Q: What does optB86b-vdW give for oxygen replacing nitrogen (next to 3 Ca and 3 Nb) in Nb₃HfCa₄N₈ (space group R3̄m) (12.5% O)?
A: The DOS near EF (about ±0.4 eV) is 0.335 states/eV per atom.

Task: estimate the HSE06 result for lithium replacing gold in GaAuPt₆ (space group P4/mmm) (1 in 4).
Answer: DOS near EF (about ±0.4 eV) 0.664 states/eV per atom

Q: What does WC give for Cs5Hg19 (space group I4/m)?
A: The DOS near EF (about ±0.4 eV) is 0.425 states/eV per atom.

Task: estimate the HSE06 result for sulfur replacing tellurium (site 2 of 2) in ScTe (space group P6₃/mmc) (25% S) (remark: doubtful: the average over energy may be far from the value at the Fermi level itself, and can even change the other way).
Answer: DOS near EF (about ±0.4 eV) 0.468 states/eV per atom

Q: What does PBEsol give for bismuth replacing scandium in Sc₂AsSe (space group P6₃/mmc) (25% Bi)?
A: The DOS near EF (about ±0.4 eV) is 0.509 states/eV per atom.

Task: estimate the r2SCAN result for a neutral germanium-on-palladium antisite defect (site 3 of 3) in CuPd₄Sr₂Ge₃ (space group P4̄m2) (30-atom cell).
Answer: DOS near EF (about ±0.4 eV) 0.466 states/eV per atom

Task: estimate the r2SCAN result for a neutral Cr vacancy in YMnCrSi2 (space group I-4m2) (25-atom cell).
Answer: DOS near EF (about ±0.4 eV) 0.395 states/eV per atom, spin polarization near the Fermi level -10.93 %, total spin magnetic moment of the cell 4.295 Bohr magnetons and max. atomic spin moment ms 3.460 Bohr magnetons

Q: What does r2SCAN give for nickel replacing palladium (12-fold site) in AlPd₅Y (space group P4/mmm) (1 in 20)?
A: The DOS near EF (about ±0.4 eV) is 0.469 states/eV per atom.

Q: What does PBEsol give for potassium replacing strontium (11-fold site) in Sn₄Sr₃Sb (space group I4/mcm) (1 in 12)?
A: The DOS near EF (about ±0.4 eV) is 0.517 states/eV per atom.

Q: What does PBEsol give for Fe substituting for Cu in AgCu4 (space group C2/m) (1 in 24)?
A: The DOS near EF (about ±0.4 eV) is 0.362 states/eV per atom, the spin polarization near the Fermi level is -21.51 %, the total spin magnetic moment of the cell is 2.664 Bohr magnetons and the max. atomic spin moment ms is 2.755 Bohr magnetons.

Q: What does optB86b-vdW give for Ru₂B₃ (space group P6₃/mmc)?
A: The DOS near EF (about ±0.4 eV) is 0.214 states/eV per atom.

Task: estimate the HSEsol result for Ni₂Y₅As (space group Fmmm).
Answer: DOS near EF (about ±0.4 eV) 0.646 states/eV per atom

Q: What does PBEsol give for mercury replacing zinc in Zn₂AgMgSe₄ (space group I4̄2m) (1 in 8)?
A: The DOS near EF (about ±0.4 eV) is 0.502 states/eV per atom.

Q: What does r²SCAN-L give for vanadium replacing chromium in α-Cr₂Ti (1 in 16)?
A: The DOS near EF (about ±0.4 eV) is 0.716 states/eV per atom.

Task: estimate the HSEsol result for Pt₅Rh₆Ta (space group Cmmm).
Answer: DOS near EF (about ±0.4 eV) 0.728 states/eV per atom

Task: estimate the PBEsol result for cobalt replacing copper (next to 4 Cu, 2 Ge and 6 Zn) in Zn₅Cu₆Ge (space group P2/m) (1 in 12) (remark: doubtful: it relaxed to a cell whose proportions differ from the given one's by over 8%).
Answer: DOS near EF (about ±0.4 eV) 0.299 states/eV per atom

Q: What does PBEsol give for Cs substituting for Ba in BaCuN (space group P42/mmc) (1 in 8)?
A: The DOS near EF (about ±0.4 eV) is 0.372 states/eV per atom.

Task: estimate the HSE12s result for arsenic replacing germanium (site 2 of 2) in Rh₂CaBaGe₂ (space group P4mm) (1 in 8) (remark: doubtful: the average over energy may be far from the value at the Fermi level itself, and can even change the other way).
Answer: DOS near EF (about ±0.4 eV) 0.387 states/eV per atom

Q: What does PBEsol give for a neutral missing iridium atom in Al₃Rh₂Ir (space group P4/mmm) (24-atom cell)?
A: The DOS near EF (about ±0.4 eV) is 0.303 states/eV per atom.

Q: What does PBEsol give for CoTa₂Ti₂ (space group I4/mmm)?
A: The DOS near EF (about ±0.4 eV) is 1.144 states/eV per atom, the spin polarization near the Fermi level is -1.37 % and the max. atomic spin moment ms is 0.404 Bohr magnetons.

Task: estimate the r2SCAN result for Ru substituting for Mo in MoP2 (space group Cmc21) (1 in 12).
Answer: DOS near EF (about ±0.4 eV) 0.172 states/eV per atom

Q: What does AM05 give for Sn₂AlLa₉ (space group P4/mmm)?
A: The DOS near EF (about ±0.4 eV) is 1.227 states/eV per atom.

Task: estimate the PBEsol result for a neutral Pt-on-Nb antisite in Nb2PtNi (space group P4/mmm) (32-atom cell).
Answer: DOS near EF (about ±0.4 eV) 0.745 states/eV per atom

Task: estimate the SG4 result for Mg9Zr3Zn2Cu22 (space group P31m) (far pair).
Answer: DOS near EF (about ±0.4 eV) 0.413 states/eV per atom

Q: What does HISS give for Nb₂MoTa₉C₆ (space group Cm) (close pair)?
A: The DOS near EF (about ±0.4 eV) is 0.254 states/eV per atom.

Task: estimate the PBEsol result for Zr₆C₄NO (space group C2/m).
Answer: DOS near EF (about ±0.4 eV) 0.256 states/eV per atom, VRH shear modulus G 170.7 GPa, VRH Young's modulus 412.9 GPa, maximum zone-centre vibrational frequency of the computational cell 639.5 cm^-1, energy of mixing ΔE_mix (reference states: Zr₆C₅O and Zr₆N₅O, both in space group C2/m) -17.89 meV/atom and Poisson's ratio (Voigt–Reuss–Hill average) 0.209

Q: What does r2SCAN give for Ni₂PtPdSi₄ (space group Pm)?
A: The DOS near EF (about ±0.4 eV) is 0.297 states/eV per atom, the VRH shear modulus G is 81.49 GPa, the VRH Young's modulus is 212.5 GPa, the energy of mixing ΔE_mix (reference states: PtNiSi₂ and PdNiSi₂, both in space group P21/m) is 0.438 meV/atom, the Poisson's ratio (Voigt–Reuss–Hill average) is 0.304 and the longitudinal wave velocity of the polycrystalline aggregate is 5.942 km/s.

Task: estimate the PBEsol result for a neutral missing nickel atom (site 1 of 2) in Ni₂RhCr (space group F222) (32-atom cell).
Answer: DOS near EF (about ±0.4 eV) 1.220 states/eV per atom, spin polarization near the Fermi level 1.61 %, total spin magnetic moment of the cell 0.228 Bohr magnetons and max. atomic spin moment ms 1.473 Bohr magnetons

Q: What does PBEsol give for a neutral Ti vacancy (15-fold site) in Ti3Fe (space group Cmcm) (24-atom cell)?
A: The DOS near EF (about ±0.4 eV) is 1.277 states/eV per atom.

Q: What does PBEsol give for arsenic replacing iron in L12 Pd₃Fe (1 in 8)?
A: The DOS near EF (about ±0.4 eV) is 0.998 states/eV per atom, the spin polarization near the Fermi level is -46.20 %, the total spin magnetic moment of the cell is 29.79 Bohr magnetons and the max. atomic spin moment ms is 3.322 Bohr magnetons.

Task: estimate the TASK result for HfSb2 (space group P4/nmm).
Answer: DOS near EF (about ±0.4 eV) 0.296 states/eV per atom

Task: estimate the HSE06 result for a neutral molybdenum-on-nickel antisite defect in Ni₄PtMo (space group F4̄3m) (24-atom cell).
Answer: DOS near EF (about ±0.4 eV) 0.578 states/eV per atom